Task: estimate the r²SCAN result for Ag3Sc2SnSe6 (space group C2/m).
Answer: field gradient Vzz (Sc) 0.30 ×10²¹ V/m², field gradient's asymmetry (Sc) 0.52, quadrupole coupling size (Sc) 1.61 MHz, highest NQR line (Sc) 0.335 MHz, field gradient Vzz (Sn) -0.35 ×10²¹ V/m² and field gradient's asymmetry (Sn) 0.82

Q: What does r²SCAN give for the potassium rhenium fluoride KReF8 (space group P4/nmm)?
A: The field gradient Vzz (K) is 1.15 ×10²¹ V/m², the field gradient's asymmetry (K) is 0.00, the quadrupole coupling size (K) is 1.67 MHz, the highest NQR line (K) is 0.836 MHz, the field gradient Vzz (Re) is 23.3 ×10²¹ V/m² and the field gradient's asymmetry (Re) is 0.00.

Task: estimate the r2SCAN+rVV10 result for the lithium silver yttrium bromide LiAg2YBr6 (space group R-3).
Answer: field gradient Vzz (Li) 0.009 ×10²¹ V/m², field gradient's asymmetry (Li) 0.00, quadrupole coupling size (Li) 0.0084 MHz, highest NQR line (Li) 0.0042 MHz, field gradient Vzz (Ag) 1.12 ×10²¹ V/m² and field gradient's asymmetry (Ag) 0.00

Task: estimate the r2SCAN+rVV10 result for the cesium strontium europium antimonide Cs2SrEuSb2 (space group P-4m2).
Answer: field gradient Vzz (Sb) 4.08 ×10²¹ V/m², field gradient's asymmetry (Sb) 0.15, quadrupole coupling size (Sb) 53.6 MHz and highest NQR line (Sb) 16.0 MHz

Q: What does r²SCAN give for BaHgSe2O6 (space group R-3)?
A: The field gradient Vzz (O) is 12.4 ×10²¹ V/m², the field gradient's asymmetry (O) is 0.39, the quadrupole coupling size (O) is 7.70 MHz and the highest NQR line (O) is 2.25 MHz.

Q: What does r2SCAN+rVV10 give for the cesium silver lead chloride Cs3Ag2PbCl9 (space group P-3m1)?
A: The field gradient Vzz (Ag) is -0.02 ×10²¹ V/m².

Task: estimate the r2SCAN+rVV10 result for C16H10F4I2N6O2 (space group P-1).
Answer: field gradient Vzz (O) -13.8 ×10²¹ V/m², field gradient's asymmetry (O) 0.46, quadrupole coupling size (O) 8.54 MHz, highest NQR line (O) 2.47 MHz, field gradient Vzz (I) 129 ×10²¹ V/m² and field gradient's asymmetry (I) 0.09

Q: What does r²SCAN give for ordered Hf0.8Ti0.2Ru (space group P4/mmm)?
A: The field gradient Vzz (Ti) is -0.55 ×10²¹ V/m², the field gradient's asymmetry (Ti) is 0.00, the quadrupole coupling size (Ti) is 3.27 MHz and the highest NQR line (Ti) is 0.700 MHz.

Task: estimate the r²SCAN result for ScAgSn (space group P-62m).
Answer: field gradient Vzz (Sc) 1.49 ×10²¹ V/m², field gradient's asymmetry (Sc) 0.77, quadrupole coupling size (Sc) 7.91 MHz, highest NQR line (Sc) 1.59 MHz, field gradient Vzz (Ag) -0.50 ×10²¹ V/m² and field gradient's asymmetry (Ag) 0.59

Task: estimate the r2SCAN+rVV10 result for the francium silver zirconium telluride Fr2Ag2ZrTe4 (space group C222).
Answer: field gradient Vzz (Fr) -8.53 ×10²¹ V/m², field gradient's asymmetry (Fr) 0.23, field gradient Vzz (Zr) -0.097 ×10²¹ V/m², field gradient's asymmetry (Zr) 0.52, quadrupole coupling size (Zr) 0.411 MHz and highest NQR line (Zr) 0.118 MHz

Task: estimate the r²SCAN result for the Pt-Cu-In compound Pt9CuIn2 (space group P4/mmm).
Answer: field gradient Vzz (Cu) 0.29 ×10²¹ V/m², field gradient's asymmetry (Cu) 0.00, quadrupole coupling size (Cu) 1.55 MHz, highest NQR line (Cu) 0.774 MHz, field gradient Vzz (In) 0.33 ×10²¹ V/m² and field gradient's asymmetry (In) 0.00

Task: estimate the r²SCAN result for the rubidium thallium platinum oxide Rb3Tl3PtO8 (space group R-3m).
Answer: field gradient Vzz (Rb) -12.6 ×10²¹ V/m², field gradient's asymmetry (Rb) 0.02, quadrupole coupling size (Rb) 40.7 MHz, highest NQR line (Rb) 20.4 MHz, field gradient Vzz (Tl) 25.7 ×10²¹ V/m² and field gradient's asymmetry (Tl) 0.07

Q: What does r²SCAN give for CdKAsO4 (space group R-3)?
A: The field gradient Vzz (K) is -2.96 ×10²¹ V/m², the field gradient's asymmetry (K) is 0.00, the quadrupole coupling size (K) is 4.32 MHz, the highest NQR line (K) is 2.16 MHz, the field gradient Vzz (Cd) is -1.21 ×10²¹ V/m² and the field gradient's asymmetry (Cd) is 0.00.

Task: estimate the r2SCAN+U+rVV10 result for the rubidium silver cobalt bromide RbAgCoBr4 (space group P21/m).
Answer: field gradient Vzz (Co) 0.54 ×10²¹ V/m², field gradient's asymmetry (Co) 0.70, quadrupole coupling size (Co) 5.50 MHz and highest NQR line (Co) 1.12 MHz

Q: What does r²SCAN give for the strontium thorium uranium nitride Sr3Th2UN6 (space group C2/m)?
A: The field gradient Vzz (Th) is 47.6 ×10²¹ V/m², the field gradient's asymmetry (Th) is 0.01, the quadrupole coupling size (Th) is 3577 MHz and the highest NQR line (Th) is 1073 MHz.

Q: What does r²SCAN give for the Li-Pa-Ir compound LiPaIr (space group P4/nmm)?
A: The field gradient Vzz (Li) is -0.06 ×10²¹ V/m², the field gradient's asymmetry (Li) is 0.00, the quadrupole coupling size (Li) is 0.062 MHz and the highest NQR line (Li) is 0.031 MHz.

Task: estimate the r²SCAN result for AgIn6Sn (space group P-1).
Answer: field gradient Vzz (Ag) -2.79 ×10²¹ V/m², field gradient's asymmetry (Ag) 0.71, field gradient Vzz (Sn) 12.1 ×10²¹ V/m² and field gradient's asymmetry (Sn) 0.28

Task: estimate the r²SCAN result for the strontium magnesium chromium nitride Sr2MgCrN4 (space group Pmmn).
Answer: field gradient Vzz (Sr) 10.1 ×10²¹ V/m², field gradient's asymmetry (Sr) 0.54, quadrupole coupling size (Sr) 74.8 MHz, highest NQR line (Sr) 12.2 MHz, field gradient Vzz (Mg) -1.18 ×10²¹ V/m² and field gradient's asymmetry (Mg) 0.17

Task: estimate the r²SCAN result for CsGeON (space group Pca21).
Answer: field gradient Vzz (Cs) 10.4 ×10²¹ V/m², field gradient's asymmetry (Cs) 0.80, quadrupole coupling size (Cs) 0.861 MHz, highest NQR line (Cs) 0.172 MHz, field gradient Vzz (Ge) -5.82 ×10²¹ V/m² and field gradient's asymmetry (Ge) 0.45

Task: estimate the r²SCAN result for the La-Ga-Al compound LaGa2Al (space group C2/m).
Answer: field gradient Vzz (La) 1.88 ×10²¹ V/m², field gradient's asymmetry (La) 0.96, quadrupole coupling size (La) 9.37 MHz, highest NQR line (La) 1.81 MHz, field gradient Vzz (Al) -0.86 ×10²¹ V/m² and field gradient's asymmetry (Al) 0.04

Task: estimate the r²SCAN result for perovskite potassium magnesium trifluoride.
Answer: field gradient Vzz (K) 0.00 ×10²¹ V/m², field gradient Vzz (Mg) 0.00 ×10²¹ V/m², field gradient Vzz (F) 4.50 ×10²¹ V/m² and field gradient's asymmetry (F) 0.00

Q: What does r²SCAN give for the Ba-Mg-Cu compound BaMg5Cu2 (space group Immm)?
A: The field gradient Vzz (Ba) is 6.11 ×10²¹ V/m², the field gradient's asymmetry (Ba) is 0.83, the quadrupole coupling size (Ba) is 34.9 MHz, the highest NQR line (Ba) is 19.3 MHz, the field gradient Vzz (Cu) is -0.87 ×10²¹ V/m² and the field gradient's asymmetry (Cu) is 0.32.

Q: What does r²SCAN give for V4Mn5Ga (space group P4/mmm)?
A: The field gradient Vzz (Ga) is -4.46 ×10²¹ V/m², the field gradient's asymmetry (Ga) is 0.00, the quadrupole coupling size (Ga) is 18.5 MHz and the highest NQR line (Ga) is 9.23 MHz.

Q: What does r²SCAN give for the Zr-Ir-Zn compound Zr2IrZn (space group Amm2)?
A: The field gradient Vzz (Zn) is 4.74 ×10²¹ V/m², the field gradient's asymmetry (Zn) is 0.48, the quadrupole coupling size (Zn) is 14.0 MHz and the highest NQR line (Zn) is 4.02 MHz.